Calculations on PtPd2 in Cmmm with SevenNet-l3i5 (machine-learned potential) yield a volume of 15.5 Å^3/atom.

Calculations on ordered Si0.5Ge0.5 in R-3m (uniaxial strain ∥ [11-20]: +1%) with Tersoff (force field) yield a volume of 21.4 Å^3/atom.